Calculations on Li substituting for Ni (Li_Ni) (site 1 of 2) in Ni3Au (#139) (doped with 16.7% lithium) with DFT-LDA yield an electronic DOS in a window of about ±0.4 eV centered on the Fermi energy of 1.444 states/eV per atom, a spin polarization near the Fermi level of -31.82 %, a net spin magnetisation per cell of 1.683 μB and a largest atomic spin magnetic moment of 0.356 μB.